First-principles data

Formula	Symmetry	Theory	N(EF) with SOC [per eV per atom]
hexagonal SnSe	P6_3/mmc, no. 194	r²SCAN+rVV10	0.17